* AlBi2FeO6 (space group R3): DFT-PBEsol (remark: doubtful) electron band mass 5.33 m_e
* Sn7Si (space group P-43m): r2SCAN+rVV10 (remark: doubtful) mean density of states in a window of roughly ±0.2 eV centred on EF 0.020 states/eV per atom